Calculated properties

Crystal  Case  Method  Result
P-AuBr  -0.8% biaxial strain in the (001) plane  PBE0@PBE  calculated band-gap energy 3.11 eV
beta-Zr<sub>2</sub>N<sub>2</sub>S  +1.5% shear strain between [1-100] and [11-20]  r²SCAN  ε<sub>s</sub> 21.7